Crystal; Space group; Functional; E_f [eV/atom]
La4N2Cl; R-3m, rhombohedral; r²SCAN+rVV10; -1.5
ThNi5P2; Immm; DFT-r2SCAN; -0.7